1. reconstructed C54 TiSi2(001) slab with 11.5 S per nm² adsorbed, simulation cell with a 1.57 nm² cross-section parallel to the surface: r2SCAN+rVV10 (remark: a rebuilt layer, which a real surface needn't reach; from a provisional projection) S-Ti ICOHP (avg.), added S attached to 4 Ti -2.34 eV, ICOBI bond index of the S–Ti bonds, averaged over added S with Ti coordination number 4 0.43